Simulation summary

Q: What does r2SCAN on HSE06 geometries give for Mo on In's site next to N on O's site in bixbyite In2O3 [Ia-3] (charge +1, spin 1/2, on the In site with 6 O at a mean 2.19 Å, about C1 symmetry, nucleus: O with 1 Mo at 2.00 Å and 3 In at 2.27 Å, 2.0 Å from the atom with the most spin)?
A: The quadrupole coupling eQVzz/h of ¹⁷O is 1.98 MHz and the net spin on the atom (in its Voronoi cell) is 0.050 electrons.

Q: What does r2SCAN meta-GGA give for Nb hopping along the Ir/TiN coincidence interface (Ir(111) ∥ TiN(111), Ti-terminated) (commensurate 16:13 interface supercell, rotated 13.9°, TiN strained 0.8%/0.8%) (remark: this method missed its lab check; an idealized interface; metastable, as the host can rebuild around the defect)?
A: The energy of the pair of substitutional Nb and a vacancy on Ir sites above the most stable state of Nb there is 0.93 eV.

Q: What does RPBE ΔSCF on r2SCAN+rVV10 geometries give for a surface Mo atom (bonded to H and 10 Mo, and to C and Pt of the adsorbate; 0.1 Å above the adsorbate-free surface's top heavy atom; one of 2 alike) beside intact adsorbed Pt(MeCp)Me3 on bare (110)-oriented molybdenum surface (areal coverage of 0.89 per square nanometer) (remark: its lab check passed, but had no case like this; partly dissociated, with a bond stretched by over 18%)?
A: The core-level Mo 3d5/2 binding energy (from the Fermi level, calibrated to one measured line) is 227.86 eV and the core-level Mo 3d5/2 binding-energy shift (relative to the substrate's own line) is -0.04 eV.

Q: What does r2SCAN+rVV10 give for calcium-doped HfO<sub>2</sub> in the polar Pca2_1 phase, Ca on 6.25% of cation sites with compensating V_O on 3.12% of O sites ((111) film, -2% biaxial strain, Hf<sub>30</sub>Ca<sub>2</sub>O<sub>62</sub> SQS cell, homogeneous polarization switching with polar and spacer layers interchanged)?
A: The mean travel of the anions relative to the cations is 0.540 Å and the effective charge of an anion over its travel is -1.96 e.